Task: estimate the HSE06 + one-dimensional multiphonon theory result for hydrogen at an interstitial site paired with a substitutional tungsten impurity at the hafnium site (H$_{i}$–W$_{Hf}$) in baddeleyite-type hafnium oxide (net spin moment: 1 μB for charge 0, 2 μB for charge -1) (remark: other routes probably dominate; such values missed their lab check badly, and real capture can be far faster).
Answer: electron capture cross section by direct multiphonon emission at room temperature for the defect in charge state 0 2.2e-17 cm², electron capture cross section by direct multiphonon emission at 150 K for the defect in charge state 0 3.4e-17 cm², electron capture cross section by direct multiphonon emission at 450 K for the defect in charge state 0 1.7e-17 cm², nonradiative electron capture coefficient at room temperature, direct multiphonon emission, for a center initially in charge state 0 2.1e-10 cm³/s and apparent activation energy for thermally activated electron capture, from σ$_n$(T) near 300 K, capture at charge 0 -0.02 eV